Formula; System; Method; Result
reactant adduct in the vapor-phase protolysis step Ta(CH3O)(CH3)3Cl + CH3OH → Ta(CH3O)2(CH3)3 + HCl; singlet; ωB97X-D3(BJ); "interatomic distance R(Ta-Cl) for the bond cleaved during the reaction 2.39 Å; Mayer bond order of the reaction's scissile Ta–Cl bond 1.01; interatomic distance R(H-O) for the bond cleaved during the reaction 0.96 Å; Mayer bond order of the reaction's scissile H–O bond 0.94; separation of the tantalum and oxygen atoms between which the reaction forms a bond 2.49 Å; Ta-O MBO (bond formed on reaction) 0.22"
the transition state of the gas-phase ligand exchange Ta(CH3)3Cl2 + SiH3N(CH3)2 → Ta(N(CH3)2)(CH3)3Cl + SiH3Cl; singlet path; ωB97X-D3(BJ); "breaking tantalum–chlorine bond distance 2.79 Å; order of the breaking tantalum-chlorine bond from Mayer analysis 0.32; breaking silicon–nitrogen bond distance 2.29 Å; order of the breaking silicon-nitrogen bond from Mayer analysis 0.34; bond-forming Ta···N distance 2.12 Å; Mayer bond order of the forming Ta-N bond 0.72"
gas-phase ligand-exchange TS for Ta(CH3)3Cl2 + Ga(CH3)3 → Ta(CH3)4Cl + Ga(CH3)2Cl; singlet path, step 1 of 2; ωB97X-D3(BJ); "interatomic distance R(Ta-Cl) for the bond cleaved during the reaction 2.40 Å; Mayer bond order of the reaction's scissile Ta–Cl bond 0.90; interatomic distance R(Ga-C) for the bond cleaved during the reaction 2.00 Å; Mayer bond order of the reaction's scissile Ga–C bond 0.96; separation of the tantalum and carbon atoms between which the reaction forms a bond 3.41 Å; Ta-C MBO (bond formed on reaction) 0.11"
the reactant complex of the gas-phase protolysis TaCl4F + HF → TaCl3F2 + HCl; singlet; ωB97X-D3(BJ); "interatomic distance R(Ta-Cl) for the bond cleaved during the reaction 2.36 Å; Mayer bond order of the reaction's scissile Ta–Cl bond 0.99; interatomic distance R(H-F) for the bond cleaved during the reaction 0.95 Å; Mayer bond order of the reaction's scissile H–F bond 0.89; separation of the tantalum and fluorine atoms between which the reaction forms a bond 2.41 Å; Ta-F MBO (bond formed on reaction) 0.23"
reactant adduct in the vapor-phase protolysis step Ta(CH3)3Cl2 + CH3CH2OH → Ta(CH3CH2O)(CH3)3Cl + HCl; singlet; ωB97X-D3(BJ); "interatomic distance R(Ta-Cl) for the bond cleaved during the reaction 2.35 Å; Mayer bond order of the reaction's scissile Ta–Cl bond 1.08; interatomic distance R(H-O) for the bond cleaved during the reaction 0.97 Å; Mayer bond order of the reaction's scissile H–O bond 0.94; separation of the tantalum and oxygen atoms between which the reaction forms a bond 2.46 Å; Ta-O MBO (bond formed on reaction) 0.24"
gas-phase conversion of Ta(CH3O)Cl4 to Ta(CH3O)2Cl3 via protonolysis by CH3OH with release of HCl; -; ωB97X-D3(BJ); "d(Ta-Cl) for the reacting bond of reactant 1 2.28 Å; Mayer bond order of the first reactant's reacting tantalum–chlorine bond 1.17; Hirshfeld stockholder charge of the first reactant's tantalum atom 0.65 e; H–O bond length (reacting bond, second reactant) 0.96 Å; Mayer bond index for the H-O bond that reacts in the second reactant 0.98"
the reactant complex of the gas-phase protolysis Ta(OH)Cl4 + H2O → Ta(OH)2Cl3 + HCl; singlet; ωB97X-D3(BJ); "interatomic distance R(Ta-Cl) for the bond cleaved during the reaction 2.34 Å; Mayer bond order of the reaction's scissile Ta–Cl bond 1.05; interatomic distance R(H-O) for the bond cleaved during the reaction 0.97 Å; Mayer bond order of the reaction's scissile H–O bond 0.94; separation of the tantalum and oxygen atoms between which the reaction forms a bond 2.29 Å; Ta-O MBO (bond formed on reaction) 0.40"
gas-phase conversion of Ta(CH3)2Cl3 to Ta(CH3)Cl4 via protonolysis by HCl with release of CH4; -; ωB97X-D3(BJ); "newly formed Ta–Cl bond distance in product 1 2.28 Å; Mayer bond order of the new Ta-Cl bond in the first product 1.19; Hirshfeld charge q(Ta) in the first product 0.63 e; distance between the newly bonded H and C atoms in the second product 1.10 Å; MBO(H–C) for the new bond in the second product 1.00"